Computed values

At the LAK on r²SCAN geometries level, a Ga atom (bonded to 4 O; 3.96 Å from the defect) at an O vacancy holding one H (charge -1; as H on metal; the missing O was bonded to 2 In and 1 Ga; nearest metals Ga at 1.7 Å, In at 2.6 Å, Ga at 3.2 Å, Zn at 3.3 Å and In at 3.5 Å) in a-InGaZnO₄ at a low density of 4.75 g/cm³ (remark: such values missed their lab check; a learned potential made the glass; it may ionize in a larger cell; metals trap two of the electrons, and in HSE06 such forms are almost never as stable as charge +1) shows a C_Q(⁷¹Ga) of 20.3 MHz.